First-principles data

Calculations on Sc5Zn4In (space group P4/mmm) with DFT (r2SCAN) yield an elastic tensor component C11 of 118 GPa, an elastic tensor component C12 of 58.6 GPa, an elastic tensor component C13 of 66.1 GPa, an elastic tensor component C33 of 108 GPa, an elastic tensor component C44 of 71.2 GPa and an elastic tensor component C66 of 73.7 GPa.
Calculations on Ca3Zn4In2 (space group C2/m) with DFT (r2SCAN) yield an elastic tensor component C46 of -7.5 GPa.
Calculations on Zr2FeCoIr2Al2 (space group P-4m2) with DFT (r2SCAN) yield an elastic tensor component C11 of 337 GPa, an elastic tensor component C12 of 116 GPa, an elastic tensor component C13 of 137 GPa, an elastic tensor component C33 of 315 GPa, an elastic tensor component C44 of 113 GPa and an elastic tensor component C66 of 89.2 GPa.
Calculations on Sn4Se3S (space group Pm) with r2SCAN+rVV10 yield an elastic tensor component C11 of 35.2 GPa, an elastic tensor component C12 of 32.0 GPa, an elastic tensor component C13 of 17.5 GPa, an elastic tensor component C22 of 78.5 GPa, an elastic tensor component C23 of 13.6 GPa and an elastic tensor component C33 of 55.6 GPa.
With DFT (r2SCAN), we obtain for BaLaN4 (space group C2) an elastic tensor component C44 of 60.6 GPa, an elastic tensor component C55 of 47.2 GPa, an elastic tensor component C66 of 46.0 GPa, an elastic tensor component C15 of -26.4 GPa, an elastic tensor component C25 of 26.9 GPa and an elastic tensor component C35 of -3.6 GPa.
Calculations on BaLaAuSe3 (space group P21/m) with r2SCAN+rVV10 yield an elastic tensor component C11 of 58.8 GPa, an elastic tensor component C12 of 32.5 GPa, an elastic tensor component C13 of 32.2 GPa, an elastic tensor component C22 of 96.9 GPa, an elastic tensor component C23 of 27.0 GPa and an elastic tensor component C33 of 79.0 GPa.
With DFT (r2SCAN), we obtain for SrCaZn10 (space group Pmmm) an elastic tensor component C11 of 157 GPa, an elastic tensor component C12 of 40.5 GPa, an elastic tensor component C13 of 37.2 GPa, an elastic tensor component C22 of 108 GPa, an elastic tensor component C23 of 45.7 GPa and an elastic tensor component C33 of 110 GPa.
With DFT (r2SCAN), we obtain for CaY2BiO6 (space group R3) an elastic tensor component C11 of 220 GPa, an elastic tensor component C12 of 112 GPa, an elastic tensor component C13 of 80.7 GPa, an elastic tensor component C33 of 145 GPa, an elastic tensor component C44 of 56.2 GPa and an elastic tensor component C14 of 2.9 GPa.
With DFT (r2SCAN), we obtain for V4MnRu3 (space group P4/mmm) an elastic tensor component C11 of 318 GPa, an elastic tensor component C12 of 114 GPa, an elastic tensor component C13 of 117 GPa, an elastic tensor component C33 of 335 GPa, an elastic tensor component C44 of 98.3 GPa and an elastic tensor component C66 of 101 GPa.
With r2SCAN+rVV10, we obtain for In2GaAlTe4 (space group C2) (remark: elastically unstable) an elastic tensor component C11 of 26.8 GPa, an elastic tensor component C12 of 21.6 GPa, an elastic tensor component C13 of 7.0 GPa, an elastic tensor component C22 of 28.5 GPa, an elastic tensor component C23 of 18.0 GPa and an elastic tensor component C33 of 96.5 GPa.
Calculations on EuFe2Si2 (space group I4/mmm) with DFT (r2SCAN) yield an elastic tensor component C11 of 151 GPa, an elastic tensor component C12 of 60.1 GPa, an elastic tensor component C13 of 58.0 GPa, an elastic tensor component C33 of 162 GPa, an elastic tensor component C44 of 82.2 GPa and an elastic tensor component C66 of 72.8 GPa.
With r2SCAN+U, we obtain for Ba2CoTeO6 (space group Fm-3m) an elastic tensor component C11 of 189 GPa, an elastic tensor component C12 of 104 GPa and an elastic tensor component C44 of 90.5 GPa.